Computed values

## amorphous oxide of In and Ga in the atomic ratio 1:2, O atom (bonded to 3 Ga; to 1 In and 3 Ga without the defect; 2.48 Å from the defect) at an O vacancy holding two H (charge 0; as two H on metals; the missing O was bonded to 3 Ga; nearest metals Ga at 1.9 Å, Ga at 2.3 Å, Ga at 2.7 Å, Ga at 3.0 Å and Ga at 3.3 Å)
r2SCAN meta-GGA results
remark: not checked against measurements; a learned potential made the glass; includes a lasting rearrangement of the glass; with the core hole its sign may differ
ΔEB(O 1s, initial state) with respect to the pristine-film O average: 0.12 eV
initial-state O 1s core-level binding energy shift relative to the same atom in the defect-free structure: 0.46 eV

## bare In0.5Ga0.5As(110), Br atom (bonded to In of the surface) of reacted HBr (split into Br (on In) and H (on As)), coverage 0.69 per nm²
r2SCAN on r2SCAN+rVV10 geometries results
remark: the alloy is an ordered stand-in; other products may be lower
ground-state Bader charge of Br: -0.61 e
Bader atomic charge q(Br) in the core-hole final state, hole charge counted: 0.07 e
adsorbate's uptake of Bader electrons in response to core ionisation (overstates the charge transfer): 0.32

## β-Si3N4(10-10) termination carrying 4.5 NH2 + 4.5 NH per nm², surface N atom (bonded to 2 H and Si, and to Si of the adsorbate; donating an H bond to N; level with the adsorbate-free surface's top heavy atom; one of 2 alike) beside intact adsorbed SiCl4, surface concentration Γ = 0.76 nm⁻²
HSE06 ΔSCF on r2SCAN+rVV10 geometries results
remark: its lab check passed, but had no case like this
EB(N 1s) (adsorbate-free surface E_vac = 0, calibrated to one experimental line): 403.40 eV
ΔBE(N 1s) vs. the substrate peak: 2.00 eV

## Ge-Ge bond of the germanium cluster model Ge(GeH3)3-GeH3 undergoing oxidation by H2O2 plus HF in aqueous solution, extra explicit H2O: 3, etchant: 1 M and preassociated, oxidation: single-step
ωB97M-V/SMD//B3LYP-D4 results
remark: this method missed its lab check; probably too high, as this functional overestimates saddles with a long O-O bond
transition-state Gibbs free energy relative to separated reactants, formation of 2 Ge-O bonds with Ge-Ge and O-O cleavage and H transfer at 25 °C: 165.2 kJ/mol